Computed values

Calculations on Au4 Pd1 Sr1 [No. 187] with DFT (PBEsol) yield an atomic volume of 20 Å³/atom.